Simulation summary

Compound; Symmetry; Case; Functional; WF [eV]; expt.
Fe7Mn6(10-14) surface; R-3m; -; DFT (r2SCAN); 4.13; -
Pt7Ba3B2(0001) surface; R-3m; -; DFT (r2SCAN); 2.31; -
Pt6Fe7(11-20) surface; R-3m; -; DFT (r2SCAN); 4.38; -
Sn4TcSc(001) surface; I4/mcm; -; DFT (r2SCAN); 3.10; -
ZnPtCe(210) surface; Pnma; -; DFT (r2SCAN); 3.18; -
BeCuPd2(102) surface; P4/mmm; -; DFT (r2SCAN); 4.75; -
La4SiO2; R-3m; (10-14) surface; DFT (r2SCAN); 3.07; -
Zn3Hf2(001) surface; I4/mmm; -; DFT (r2SCAN); 3.84; -
AlCu2(310) surface; Cmcm; -; DFT (r2SCAN); 4.47; -
Ti4SiN2(130) surface; Cmcm; -; DFT-PBEsol; 3.89; -
BaO4(100) surface; C2/c; -; DFT (r2SCAN); 4.45; -
half-Heusler BiPtY(110) surface; -; -; r2SCAN+rVV10; 3.62; -
Al6MoHf(113) surface; P4/mmm; -; DFT (r2SCAN); 4.20; -
triple perovskite Os2Ba3LiO9(11-20) surface; -; -; DFT (r2SCAN); 4.44; -
CaCu5-type SrCu5; P6/mmm; (20-21) surface; DFT (r2SCAN); 3.23; -
Os3Sn7; Im-3m; (321) surface; DFT (r2SCAN); 4.34; -
Cd2Au3K(111) surface; Cmcm; -; DFT (r2SCAN); 3.40; -
B2 IrZr(111) surface; -; -; DFT (r2SCAN); 3.25; -
Rh3PrB(221) surface; Pm-3m; -; DFT (r2SCAN); 3.77; -
ZrHf2N(10-12) surface; P6_3/mmc; -; DFT (r2SCAN); 3.89; -
In3Mg5(110) surface; Fmmm; -; r2SCAN+rVV10; 3.82; -
ZnTi3O(110) surface; Pm-3m; -; DFT (r2SCAN); 3.19; -
hexagonal NbSi2(10-12) surface; -; -; DFT (r2SCAN); 4.75; NbSi2 (P6222): work function 4.34 eV
Co2Fe(110) surface; P4/mmm; -; DFT (r2SCAN); 4.87; -
Cr5Se8(20-1) surface; C2/m; -; DFT (r2SCAN); 5.64; -
Fe6ErGe6(0001) surface; P6/mmm; -; DFT (r2SCAN); 5.15; -
Cu2Se3(011) surface; Pmma; -; DFT (r2SCAN); 5.29; -
Be2Co(021) surface; Cmcm; spin-restricted; DFT (r2SCAN); 4.38; -
Al8CoTa2(112) surface; P4/mmm; spin-restricted; DFT (r2SCAN); 4.31; -
VPt8; I4/mmm; (301) surface; DFT (r2SCAN); 5.46; -
Sb4Te2Se(0001) surface; R-3m; -; r2SCAN+rVV10; 4.31; -
SrIrIn2; Cmcm; (041) surface; r2SCAN+rVV10; 3.43; -